Calculated properties

compound & case & functional & remark & atom-to-atom standard deviation σ of the Ga 2p chemical shift (initial state) [eV] \\
\hline
SiO2 on the polar faces of Al0.25Ga0.75N & mean line of the regular Ga atoms inside the Al0.25Ga0.75N in a stack & PBEsol on HSE06 geometries & one small model of the interface & 0.10 \\
pseudomorphic Al0.25Ga0.75As on GaAs(001) & mean line of the regular Ga atoms inside the Al0.25Ga0.75As in a stack & PBEsol on HSE06 geometries & one small model of the interface; the alloy is an ordered stand-in & 0.00 \\